{"compound": "Y3Co2Sn3", "space_group": "C2/m", "system": "(010) facet, 6.5-Å-thick slab", "method": "HSE12s", "remark": "doubtful: it includes the strain energy of another functional's geometry", "surface energy [J/m²]": 1.56}
{"compound": "Sn2HgBi2", "space_group": "P-1", "system": "(100) facet, 8.8-Å-thick slab", "method": "SCAN+rVV10", "remark": "doubtful: it includes the strain energy of another functional's geometry", "surface energy [J/m²]": 0.55}
{"compound": "Fe5Ir", "space_group": "P4/mmm", "system": "(101) facet, 8.0-Å-thick slab", "method": "r²SCAN", "surface energy [J/m²]": 2.63}
{"compound": "RbSr2TaO5", "space_group": "Immm", "system": "(010) facet, 12.5-Å-thick slab", "method": "r²SCAN", "surface energy [J/m²]": 1.07}
{"compound": "TiCo", "space_group": "Pnma", "system": "(010) facet, 12.2-Å-thick slab", "method": "GGA-PBEsol", "surface energy [J/m²]": 2.57}
{"compound": "Hf3Zr2N4", "space_group": "C2/m", "system": "(110) surface, 9.0 Å film", "method": "SevenNet-l3i5 (machine-learned potential)", "surface energy [J/m²]": 1.82}
{"compound": "VMo4", "space_group": "C2/m", "system": "(001) facet, 10.7-Å-thick slab", "method": "r²SCAN+SOC", "surface energy [J/m²]": 3.35}
{"compound": "TiMo", "space_group": "Pmmn", "system": "(010) facet, 4.4-Å-thick slab", "method": "BLYP", "remark": "doubtful: it includes the strain energy of another functional's geometry", "surface energy [J/m²]": 1.90}
{"compound": "NbSeI", "space_group": "F-43m", "system": "(001) facet, 10.7-Å-thick slab", "method": "r²SCAN", "remark": "doubtful: the reference from which the result counts may be unsound", "surface energy [J/m²]": 0.10}
{"compound": "Zr4NbC4", "space_group": "I4/m", "system": "(001) surface, 7.0 Å film", "method": "r²SCAN+SOC", "remark": "doubtful: it includes the strain energy of another functional's geometry", "surface energy [J/m²]": 1.73}
{"compound": "Cs2ReFBr5", "space_group": "I4mm", "system": "(100) facet, 14.9-Å-thick slab", "method": "r²SCAN", "remark": "not the ground state", "surface energy [J/m²]": 0.11}
{"compound": "MgCd4SeTe4", "space_group": "Cm", "system": "(010) facet, 4.5-Å-thick slab", "method": "PET-MAD-S 1.6 (machine-learned potential)", "surface energy [J/m²]": 0.27}